Computed values

At the rev-vdW-DF2//r2SCAN+rVV10 level, the reaction 1/2 Cl2(g) → Cl(surface) on Mo(100) slab, initially bare, with Cl surface coverage of 20.2 atoms per square nanometre (0.79 nm² surface cell) (remark: r2SCAN+rVV10 missed its lab check; a rebuilt layer, which a real surface needn't reach; its electronic state is in doubt; r2SCAN+rVV10's magnetism here may be an artefact) shows a mean ΔE_rxn from zero up to this coverage of -1.80 eV and a mean ΔE_rxn from 15.2 nm⁻² up to this coverage of -0.72 eV.
According to RPBE//r2SCAN+rVV10, the reaction HF(g) → HF(surface, split or whole) on GaN(0001), with OH on three in four of the top Ga atoms and H2O on the rest, after adsorbing 1.9 HF per nm² (1.05 nm² cell) (remark: not checked against measurements; the polar slab has an unscreened field; the starting surface has a lower form) has a mean ΔE_rxn from zero up to this coverage of -0.77 eV and a mean ΔE_rxn from 1.0 nm⁻² up to this coverage of -0.72 eV.
At the r2SCAN+rVV10 level, the reaction HF(g) → HF(surface, split or whole) on hydroxylated β-Ga2O3(010), with 5.8 terminal OH and 5.8 bridging OH per nm², after adsorbing 0.7 HF per nm² (1.37 nm² cell) (remark: not checked against measurements) shows a mean ΔE_rxn from zero up to this coverage of -1.52 eV.
According to RPBE//r2SCAN+rVV10, the reaction HF(g) → HF(surface, split or whole) on originally adsorbate-free (111) facet of bixbyite Y2O3 after an uptake of 0.5 HF per nm² (1.94 nm² surface cell) (remark: not checked against measurements) has a mean ΔE_rxn from zero up to this coverage of -2.46 eV.
At the rev-vdW-DF2//r2SCAN+rVV10 level, the reaction H(g) → H(surface) on Cu(110) slab, initially bare, with H surface coverage of 1.4 atoms per square nanometre (0.72 nm² surface cell) (remark: r2SCAN+rVV10 missed its lab check) shows a mean ΔE_rxn from zero up to this coverage of -2.56 eV.
At the RPBE//r2SCAN+rVV10 level, the reaction H(surface) + HCl(g) → Cl(surface) + H2(g) on Si0.5Ge0.5(100)-(2×1), with one H on each dimer atom, after replacing 4.9 H per nm² by Cl (1.23 nm² surface cell) (remark: r2SCAN+rVV10 missed its lab check on metals; one random arrangement of the alloy) shows a mean ΔE_rxn from zero up to this coverage of -0.57 eV and a mean ΔE_rxn from 3.3 nm⁻² up to this coverage of -0.38 eV.
At the rev-vdW-DF2//r2SCAN+rVV10 level, the reaction 1/2 O2(g) → O(surface) on Pt(111) slab, initially bare, with O surface coverage of 11.2 atoms per square nanometre (0.80 nm² surface cell) (remark: r2SCAN+rVV10 missed its lab check; a rebuilt layer, which a real surface needn't reach; r2SCAN+rVV10's magnetism here may be an artefact) shows a mean ΔE_rxn from zero up to this coverage of -0.93 eV and a mean ΔE_rxn from 7.5 nm⁻² up to this coverage of -0.71 eV.
According to rev-vdW-DF2//r2SCAN+rVV10, the reaction 1/2 H2(g) → H(surface) on H-covered Ge(100) at 9.4 H atoms/nm², starting from the clean p(2×2) buckled-dimer surface (1.28 nm² surface cell) (remark: r2SCAN+rVV10 missed its lab check on metals; a rebuilt layer, which a real surface needn't reach) has a mean ΔE_rxn from zero up to this coverage of -0.28 eV and a mean ΔE_rxn from 7.8 nm⁻² up to this coverage of 0.04 eV.
According to r2SCAN+rVV10, the reaction O(surface) + 2 HF(g) → 2 F(surface) + H2O(g) on pristine rutile TiO2(110) after substitution of 2 F for each of 5.2 O/nm² (1.15 nm² surface cell) (remark: not checked against measurements; sensitive to the slab's thickness) has a mean ΔE_rxn from zero up to this coverage of -1.56 eV and a mean ΔE_rxn from 3.5 nm⁻² up to this coverage of -1.16 eV.
According to RPBE//r2SCAN+rVV10, the reaction HBr(g) → Br(surface) + 1/2 H2(g) on Al(111) slab, initially bare, with Br surface coverage of 10.9 atoms per square nanometre (0.83 nm² surface cell) (remark: r2SCAN+rVV10 missed its lab check; a rebuilt layer, which a real surface needn't reach) has a mean ΔE_rxn from zero up to this coverage of -0.92 eV.
According to RPBE//r2SCAN+rVV10, the reaction OH(surface) + HF(g) → F(surface) + H2O(g) on hydroxylated monoclinic HfO2(001) surface bearing 7.6 bridging OH/nm², after 0.9 OH/nm² were substituted by F (1.05 nm² surface cell) (remark: not checked against measurements) has a mean ΔE_rxn from zero up to this coverage of -0.57 eV.
At the rev-vdW-DF2//r2SCAN+rVV10 level, the reaction OH(surface) + HCl(g) → Cl(surface) + H2O(g) on hydroxylated α-Al2O3(0001) (15.3 nm⁻² bridging OH) with 10.2 nm⁻² of the OH exchanged for Cl (1.37 nm² surface cell) (remark: not checked against measurements; a rebuilt layer, which a real surface needn't reach) shows a mean ΔE_rxn from zero up to this coverage of 0.34 eV and a mean ΔE_rxn from 5.1 nm⁻² up to this coverage of 0.42 eV.
At the rev-vdW-DF2//r2SCAN+rVV10 level, the reaction NH3(g) → N(surface) + 3/2 H2(g) on Ir(111) slab, initially bare, with N surface coverage of 1.3 atoms per square nanometre (0.76 nm² surface cell) (remark: r2SCAN+rVV10 missed its lab check) shows a mean ΔE_rxn from zero up to this coverage of 0.55 eV.
According to HSE06//r2SCAN+rVV10, the reaction H(surface) + 1/2 Br2(g) → Br(surface) + 1/2 H2(g) on H-terminated Si(110) surface, one H atop each top Si atom, after Br substitution of 7.2 H nm⁻² (1.25 nm² surface cell) (remark: r2SCAN+rVV10 missed its lab check on metals; a rebuilt layer, which a real surface needn't reach) has a mean ΔE_rxn from zero up to this coverage of -1.03 eV.
According to rev-vdW-DF2//r2SCAN+rVV10, the reaction HCl(g) → HCl(surface, split or whole) on β-Si3N4(0001) surface bearing 6.0 NH2 and 6.0 NH per nm², with 1.3 HCl per nm² adsorbed (1.50 nm² surface cell) (remark: not checked against measurements) has a mean ΔE_rxn from zero up to this coverage of -1.06 eV and a mean ΔE_rxn from 0.7 nm⁻² up to this coverage of -1.16 eV.
According to rev-vdW-DF2//r2SCAN+rVV10, the reaction HF(g) → HF(surface, split or whole) on initially bare amorphous InGaZnO4, after adsorbing 1.7 HF per nm² (1.16 nm² cell) (remark: not checked against measurements; a rebuilt layer, which a real surface needn't reach; one patch of a glass that a learned potential made) has a mean ΔE_rxn from zero up to this coverage of -1.61 eV and a mean ΔE_rxn from 0.9 nm⁻² up to this coverage of -1.57 eV.